DFT results

free-standing (011) slab of polar orthorhombic (Pca21) Hf0.5Zr0.5O2 with 8 cation layers, P along c, Hf and Zr ordered on alternate planes, 3 NH substituted for as many O per 37 Å² on each face; LDA on r2SCAN+rVV10 geometries (remark: not checked against measurements; includes the effect of the field from its faces' net charge; it may have no barrier to the lower form; only metastable); excess energy per surface area (mean of both faces, relative to the crystal and free NH3 and H2O at 0 K): 3.085 J/m²; energy relative to the bulk monoclinic (P21/c) phase and free NH3 and H2O at 0 K: 945.5 meV per cation
free-standing (011) slab of polar orthorhombic (Pca21) ZrO2 with 8 cation layers, polar axis [001], no adsorbates, faces labeled by the initial (as-cut) polarization direction; LDA on r2SCAN+rVV10 geometries (remark: not checked against measurements; the film left that phase as it relaxed, and what it became depends on the search); excess energy per surface area (mean of both faces, relative to the crystal): 1.439 J/m²; energy relative to the bulk monoclinic (P21/c) phase: 464.7 meV per cation; vacuum level at the polarization's positive face minus that at its negative face: 0.00 eV
a free-standing (101) film of 8 cation layers cut from polar orthorhombic (Pca21) HfO2, polar axis c, 1×2 cell, with 3 × (OH⁻ added on the positive face and H⁺ added on the negative face) per 73 Å² cell; PBEsol on r2SCAN+rVV10 geometries (remark: not checked against measurements; includes the effect of the field from its faces' net charge); excess energy per surface area (mean of both faces, relative to the crystal and free H2O at 0 K): 1.121 J/m²; energy relative to the bulk monoclinic (P21/c) phase and free H2O at 0 K: 378.3 meV per cation; energy change from the bare film (per pair of charges put on the faces, taking up H2O, negative if favorable): -2.571 eV